Calculated properties

[HISS] substitutional fluorine impurity (F_O) in an amorphous oxide of In and Zn in the atomic ratio 1:3, O site originally coordinated by three Zn at 1.95, 2.00 and 2.03 Å and one In at 2.05 Å (remark: a learned potential made the glass; not checked against measurements; one site in one model; includes a lasting rearrangement of the glass): Fermi level, counted upwards from the conduction band minimum, at which the ion takes two electrons and parts into a neutral O vacancy and a distant ion (charge +1) = 0.28 eV
[r2SCAN] layered hexagonal (held flat) ZnO with Al on 8.33% of the cation sites and compensating vacancies on 4.17% of the cation sites, stress-free, one quasi-random Zn42Al4O48 cell (remark: not checked against measurements): relative energy with respect to the wurtzite phase = 93.4 meV per formula unit
[rev-vdW-DF2] Cl-precovered Ru(0001) (5.9 Cl per nm²) with adsorbed O₂, periodic surface cell of 1.02 square nanometres: closest O(ads)–Ru(surf) contact = 1.97 angstrom, intra-adsorbate O–O bond length = 1.46 angstrom
[HSE06] wurtzite AlN, Sc_Al–B_Al center, charge -1, spin 1/2, about C1 symmetry, nucleus: B with 4 N at 1.55 to 1.72 Å, part of the defect, 3.14 Å from the atom with the most spin (remark: in a test radical the isotropic part was over 25% off the all-electron value): principal ¹¹B hyperfine coupling constant of smallest magnitude = 58.1 MHz, intermediate-magnitude principal value of the ¹¹B hyperfine tensor = 58.2 MHz, ¹¹B principal hyperfine component A_zz (largest in magnitude) = 65.7 MHz, core-polarization contribution to the ¹¹B isotropic hyperfine coupling constant = -1.19 MHz